La4Se3O4 [Amm2, No. 38], -2.4% biaxial strain in the (010) plane by AM05 (remark: doubtful) -> energy relative to the unstrained cell 11.65 meV/atom
Ca3Cd2Cu2As4 [P-3m1], -2.25% biaxial strain in the (11-20) plane, other dimensions held by DFT-LDA -> energy relative to the unstrained cell 10.83 meV/atom, mean in-plane stress, positive in tension -3.969 GPa
GaAl2P3 [Imm2], +2% uniaxial strain along [100] by DFT (r2SCAN) -> energy relative to the unstrained cell 3.471 meV/atom, uniaxial stress, positive in tension 2.730 GPa
AlB2N3 [I-4m2, No. 119], +2.25% biaxial strain in the (110) plane, other dimensions held by SevenNet-0 (machine-learned potential) -> energy relative to the unstrained cell 14.19 meV/atom, mean in-plane stress, positive in tension 13.27 GPa
SnSiGe2 [Pm, No. 6], +2% uniaxial strain along [010] by GFN1-xTB (tight binding) -> energy relative to the unstrained cell 2.213 meV/atom, uniaxial stress, positive in tension 1.324 GPa
GaAl4N5 [Imm2], +0.5% uniaxial strain along [100] by DFT (PBEsol) -> energy relative to the unstrained cell 0.216 meV/atom, uniaxial stress, positive in tension 1.509 GPa
wurtzite zinc selenide, -0.5% uniaxial strain along [11-20] by Stillinger-Weber (force field) -> energy relative to the unstrained cell 0.132 meV/atom, uniaxial stress, positive in tension -0.316 GPa
stannite Cu2ZnSiTe4 [I-42m], -0.75% uniaxial strain along [110] by PET-OMAD-S (machine-learned potential) -> energy relative to the unstrained cell 0.299 meV/atom, uniaxial stress, positive in tension -0.479 GPa